Calculated properties

vdW-DF-cx run on C6H8N3O5Re in P-1, triclinic, at p = 4 GPa finished: computed band-gap energy = 3.04 eV